Computed values

At the r2SCAN meta-GGA level, AlAs (aluminum arsenide) in F-43m, no. 216 ((111)[11-2] shear at a constant hydrostatic pressure of 8 GPa, other stress components relaxed, stress and strain relative to the hydrostatic state) shows a lowest phonon frequency on a small supercell's q-grid at shear strain γ = 28% (zone-center acoustic modes omitted, negative for an unstable mode) of 1.87 THz.

According to r2SCAN meta-GGA, Ru (ruthenium) in P6₃/mmc, no. 194 (sheared along [-1-123] on (11-22), cell otherwise free to relax) (remark: past the first instability in r2SCAN) has a lowest phonon frequency on a small supercell's q-grid at shear strain γ = 10.5% (zone-center acoustic modes omitted, negative for an unstable mode) of -3.17 THz and a lowest phonon frequency on a small supercell's q-grid at shear strain γ = 14% (zone-center acoustic modes omitted, negative for an unstable mode) of -4.11 THz.

According to r2SCAN meta-GGA, RuSi (ruthenium monosilicide) in Pm-3m, no. 221 (under uniaxial compression along [100], all other stress components relaxed) (remark: past the first instability in r2SCAN) has a frequency of the softest non-translational phonon mode in a small supercell under 12% compressive strain (negative values denote imaginary modes) of -0.76 THz and a frequency of the softest non-translational phonon mode in a small supercell under 14% compressive strain (negative values denote imaginary modes) of -3.83 THz.

At the r2SCAN meta-GGA level, GeTe (germanium telluride) in R3m, no. 160 (polar rhombohedral structure, in uniaxial strain normal to (11-20), lateral lattice held) shows a lowest normal-mode frequency of a small supercell at tensile strain ε = 3% (centre-of-mass translations omitted, negative for an unstable mode) of 1.51 THz.

According to GGA-PBEsol, Fe (iron) in Im-3m, no. 229 (sheared along [001] on (110), cell otherwise free to relax) (remark: past the first instability in PBEsol) has a lowest phonon frequency on a small supercell's q-grid at shear strain γ = 24.5% (zone-center acoustic modes omitted, negative for an unstable mode) of 2.27 THz.

According to r2SCAN meta-GGA, GaSb in F-43m (in uniaxial strain normal to (111), lateral lattice held) has a lowest normal-mode frequency of a small supercell at tensile strain ε = 15% (centre-of-mass translations omitted, negative for an unstable mode) of 1.50 THz.

At the r2SCAN meta-GGA level, AuAl₂ (purple plague) in Fm-3m, no. 225 (fluorite, sheared on the (111) plane in the [11-2] direction, all other stresses relaxed to zero) (remark: past the first instability in r2SCAN) shows a lowest phonon frequency on a small supercell's q-grid at shear strain γ = 21% (zone-center acoustic modes omitted, negative for an unstable mode) of 1.12 THz.

At the r2SCAN meta-GGA level, Pt₂Si (diplatinum silicide) in I4/mmm, no. 139 (under uniaxial tension along [001], all other stress components relaxed) (remark: past the first instability in r2SCAN) shows a lowest normal-mode frequency of a small supercell at tensile strain ε = 17.5% (centre-of-mass translations omitted, negative for an unstable mode) of -0.58 THz, a lowest normal-mode frequency of a small supercell at tensile strain ε = 20% (centre-of-mass translations omitted, negative for an unstable mode) of -1.47 THz and a lowest normal-mode frequency of a small supercell at tensile strain ε = 32.5% (centre-of-mass translations omitted, negative for an unstable mode) of -3.07 THz.

At the r2SCAN meta-GGA level, TaAl3 in I4/mmm (D022 structure, under a constant hydrostatic tension of 2 GPa, in tension along [001], other stresses relaxed, stress and strain counted from the hydrostatic state) shows a lowest normal-mode frequency of a small supercell at tensile strain ε = 12.5% (centre-of-mass translations omitted, negative for an unstable mode) of 1.54 THz.

According to r2SCAN meta-GGA, VSi₂ (vanadium disilicide) in P6₂22, no. 180 (C40-type structure, fully relaxed shear deformation in the (0001)[01-10] system) has a min. optical phonon freq. (Γ point, 21% shear strain, imaginary if < 0) of 1.60 THz.